Calculated properties

At the PBEsol (partly with r²SCAN force constants) + T-matrix and Boltzmann transport level, Ni on Si's site in 3C-SiC (F-43m) (charge +2, no free-carrier scattering, 1e20 defects/cm³) (remark: the same calculation in r2SCAN missed its lab check on dopants that give free carriers; the defect's scattering is probably a little low; from a small supercell, whose images affect the defect strongly) shows an avg. phonon-defect relaxation rate 1/τ_def (f = 2 THz) of 0.32 ns⁻¹, an avg. phonon-defect relaxation rate 1/τ_def (f = 3 THz) of 1.9 ns⁻¹, an avg. phonon-defect relaxation rate 1/τ_def (f = 4 THz) of 8.3 ns⁻¹, an avg. phonon-defect relaxation rate 1/τ_def (f = 6 THz) of 260 ns⁻¹, an avg. phonon-defect relaxation rate 1/τ_def (f = 8 THz) of 100 ns⁻¹ and an avg. phonon-defect relaxation rate 1/τ_def (f = 12 THz) of 110 ns⁻¹.
According to PBEsol (partly with r²SCAN force constants) + T-matrix and Boltzmann transport, the gallium monovacancy (V_Ga) in monoclinic Ga₂O₃ (Ga_tet site, -3 charge state, n_def = 1×10²⁰ cm⁻³, scattering by free carriers not included) (remark: the same calculation in r2SCAN missed its lab check on dopants that give free carriers; the defect's scattering is probably a little low; the change in the bonds probably reaches beyond the atoms calculated; the longest shear waves are probably too slow; a lower structure may have been missed; this charge state may not be the stable one) has an avg. phonon-defect relaxation rate 1/τ_def (f = 1 THz) of 1.9 ns⁻¹.